Simulation summary

Compound, Space group, Theory, Valence-band-edge spin splitting calculated with r²SCAN [meV], r2SCAN spin splitting at the conduction band minimum [meV], Valley splitting energy at the top of the valence band with the r2SCAN meta-GGA [meV]
cubic Hg3I2Te2, #199, r²SCAN with spin-orbit coupling, 39, 1, 39